First-principles data

crystal & theory & remark & result \\
\hline
Ba2NF (01-12) on a rhombohedral Al2O3 (0001) substrate, lattice match 2 & r2SCAN+rVV10 & - & work of separation per unit area 1.54 J m⁻²; shortest nearest-neighbor distance across the interface 1.84 angstrom; interfacial dipole -1.24 eV \\
SnSe2 monolayer/Pt (100) & r2SCAN+rVV10 with HSE06 band edges & the sheet didn't stay whole; this method failed a lab check: a barrier's change between two contacts, against spectra & electron barrier height 0.205 eV; hole barrier height 1.23 eV \\
Fm-3m Rh2P(110) on Pnma CaZrO3(100) & r2SCAN+rVV10 & this method failed a lab check: work of separation & work of separation per unit area 1.37 J m⁻² \\
CoPt (101) on a SrCaSn (100) substrate & r2SCAN+rVV10 & - & shortest nearest-neighbor distance across the interface 2.67 angstrom; interfacial dipole 3.20 eV \\